First-principles data

| Formula | Symmetry | Case | Theory | Average volume per atom [Å^3/atom] |
|---|---|---|---|---|
| HgAlO2 | R-3m, No. 166 | under 4 GPa | PBEsol | 11.2 |